Simulation summary

We ran hybrid DFT (HSE06) on a substitutional As impurity at the Ge site (site 4 of 6) in Ge3Si (space group P2_1/m, monoclinic) (substituted fraction x = 1/24) (remark: doubtful: it includes the strain energy of another functional's geometry) and found that its substitution energy is 0.63 eV.
We ran DFT (PBEsol) on Ag substituting for Cu in Cu3AsS4 (space group P-43m) (1 in 12) and found that its substitution energy is 0.63 eV.
When a substitutional Na impurity at the Sr site in SrLa2Ag (space group P4mm, tetragonal) (substituted fraction x = 1/8) is calculated with BEEF-vdW (remark: doubtful: it includes the strain energy of another functional's geometry), the substitution energy is 0.44 eV.
When a substitutional Ag impurity at the vanadium site in Zn3V2O8 (space group Cmce, orthorhombic) (substituted fraction x = 1/4) is calculated with DFT (r2SCAN), the substitution energy is 12.63 eV.
We ran PET-OMAD-S (machine-learned potential) on a substitutional Cd impurity at the Ga site in Ba2GaAl (space group R3m, rhombohedral) (substituted fraction x = 1/7) and found that its substitution energy is 0.53 eV.
We ran DFT (PBEsol) on a substitutional Al impurity at the Cd site (site 2 of 2) in Cd2Zn3Te5 (space group Cm, monoclinic) (substituted fraction x = 1/6) and found that its substitution energy is 1.11 eV.
We ran hybrid DFT (HSE06) on a substitutional Ru impurity at the In site in wurtzite InP (space group P6_3mc, hexagonal) (substituted fraction x = 1/24) (remark: doubtful: it includes the strain energy of another functional's geometry) and found that its substitution energy is 2.00 eV.
We ran DFT (PBEsol) on In substituting for Si in NbCoSi (space group P4/nmm) (1 in 8) and found that its substitution energy is 3.34 eV.
When a substitutional Sn impurity at the Hf site (4-fold site) in Hf3Ge2 (space group P4/mbm, tetragonal) (substituted fraction x = 1/18) is calculated with DFT (PBEsol), the substitution energy is 1.71 eV.
When Mg substituting for Sn in Ag2ZnSnS4 (space group I-42m) (1 in 4) is calculated with PET-OMat-S (machine-learned potential), the substitution energy is -0.60 eV.
When B substituting for P in BaIrP (space group P213) (1 in 8) is calculated with hybrid DFT (HSE06), the substitution energy is 3.20 eV.
We ran PET-MAD-S 1.6 (machine-learned potential) on Sn substituting for Al in HfRhAl (space group Pnma) (1 in 8) and found that its substitution energy is 0.71 eV.
We ran BEEF-vdW on a substitutional Zr impurity at the Ti site in TiNb2 (space group I4/mmm, tetragonal) (substituted fraction x = 1/9) and found that its substitution energy is 0.12 eV.
We ran DFT (PBEsol) on a substitutional Cl impurity at the Se site in Pd5ZnSe (space group P4/mmm, tetragonal) (substituted fraction x = 1/4) and found that its substitution energy is 1.76 eV.
When Bi substituting for Ge in SrCu2GeSe4 (space group Ama2) (1 in 4) is calculated with hybrid DFT (HSE06), the substitution energy is 1.50 eV.
When a substitutional Bi impurity at the Sn site (site 2 of 4) in Sn4GeSi7 (space group P1, triclinic) (substituted fraction x = 1/12) is calculated with DFT (LDA) (remark: doubtful: it includes the strain energy of another functional's geometry), the substitution energy is 0.82 eV.